Within DFT-HSE06, SrPdF₆ in Fm3̄m (+1% biaxial strain in the (001) plane) is found to have a min. optical phonon freq. at Γ (imag. as negative) of -26.80 1/cm.
Within DFT-r2SCAN, RbCdIrBr4Cl2 in C2 (+3.6% biaxial strain in the (100) plane, other dimensions held) is found to have a min. optical phonon freq. at Γ (imag. as negative) of 36.42 1/cm, a mean high-frequency relative permittivity of 3.135 and a directionally averaged long-wavelength refractive index of 1.771.
HfTaSnSe₆ in P3m1 was studied in rVV10, where its min. optical phonon freq. at Γ (imag. as negative) equals 18.16 1/cm.
Li₂BaSnO₄ in I4̄2m was studied in DFT-PBEsol, where its min. optical phonon freq. at Γ (imag. as negative) equals 131.7 1/cm, its mean high-frequency relative permittivity equals 3.805, its directionally averaged long-wavelength refractive index equals 1.951 and its extraordinary minus ordinary refractive index equals 0.043.
Within DFT-HSE06, SrCuSeF in P4/nmm (+2% uniaxial strain along [110], other dimensions held) is found to have a min. optical phonon freq. at Γ (imag. as negative) of 55.89 1/cm.
Within SevenNet-0+D3(BJ) (machine-learned potential), HfZr₃Br₈ in R3m is found to have a min. optical phonon freq. at Γ (imag. as negative) of 27.91 1/cm.
Within DFT-HSE06, A15 V3Sn in Pm-3n (-1.5% uniaxial strain along [110]) is found to have a min. optical phonon freq. at Γ (imag. as negative) of 86.57 1/cm.
Within DFT-r2SCAN, La₂PtPb₃ in Imm2 is found to have a min. optical phonon freq. at Γ (imag. as negative) of -33.79 1/cm.